Calculations on BiRbOTe (R3m, #160) with DD-RSH-CAM yield a calculated smallest direct gap of 1.931 eV.
With GFN1-xTB (tight binding), we obtain for Sn7Si (R3m, #160) a lowest optical phonon at the zone centre (negative if imaginary) of 21.48 cm⁻¹.
Calculations on Pd2NbTa (P4/mmm, #123) with MS0 yield a formation energy of -0.4 eV per atom.
With r²SCAN+D3(BJ), we obtain for AlNaTe2 (R-3m, #166) a volume of 26 Å³ per atom.
With PBEsol, we obtain for HgRb2Se (Fm-3m, #225) a formation energy of -0.7 eV per atom.
Calculations on KTlS (P21/m) with r²SCAN+rVV10+SOC yield a hole mass (harmonic mean over directions) of 0.855 m_e.
Calculations on Ru3Nb2Mg (P4/mmm, #123) with HSE06 yield a bulk modulus of 186 GPa.
Calculations on Al2ZnPtY (I4mm, #107) with r²SCAN yield a volume of 18 Å³ per atom.
With DD-RSH-CAM, we obtain for ZrTiS6 (Pm) (+3.6% shear strain between [010] and [001]) a calculated band gap of 1.6 eV.
Calculations on Mo2WSe2Te4 (P-6m2, #187) (under biaxial strain of -1.5% in the (0001) plane) with r²SCAN+rVV10 yield an energy relative to the unstrained cell of 6.297 meV/atom and a mean in-plane stress, positive in tension of -2.791 GPa.
With r²SCAN, we obtain for Ti6Ta3ZrHf2 (Cmmm, #65) (at the lattice parameters of Hf2ZrTa3Mn6) a density of states within about 0.4 eV of the Fermi level of 1.315 states/eV per atom.
With HSE06, we obtain for Al3Cu2Ti3 (P3m1, #156) a calculated band gap of 0.0 eV.
Calculations on CuNbO3 (C2/m) (+0.8% biaxial strain in the (001) plane) with r²SCAN (remark: doubtful) yield a mean electronic relative permittivity of 5.767 and a long-wavelength refractive index (mean over directions) of 2.401.
Calculations on Al2PSb (P3m1, #156) ((0001) biaxial strain, ε∥ = +3%, ε⊥ = 0) with r²SCAN yield a calculated smallest direct gap of 0.499 eV.
Calculations on Bi4Sb2Se3 (P-3m1) with LDA yield a formation energy of -0.1 eV per atom.
With PBEsol, we obtain for Cd3MgS2Te2 (P3m1, #156) (remark: doubtful: the gap is so narrow that the bands may be crossed or inverted) a calculated smallest direct gap of 0.088 eV.